Simulation summary

Compound	Theory	Remark	Result
P63/mmc C(0001) on Fm-3m MgO(100), fit 2	r²SCAN+rVV10	this method failed a lab check: work of separation	work of interfacial separation 0.322 J/m2
YbPd(110) on cubic CdSe(110)	r²SCAN+rVV10	this method failed a lab check: work of separation	work of interfacial separation 1.44 J/m2
HfTe₂(0001) on cubic La(111)	r²SCAN+rVV10	-	work of interfacial separation 1.71 J/m2; shortest distance across the interface 3.10 Å; contact potential difference 1.42 eV
Ag(001) on MoN(10−10) (δ-MoN structure)	r²SCAN+rVV10	-	work of separation (WoS) 1.48 J/m2; work of adhesion (capped at twice the metal surface energy) 1.48 J/m2; wetting angle θ 81.9 degrees; film–substrate separation 2.05 Å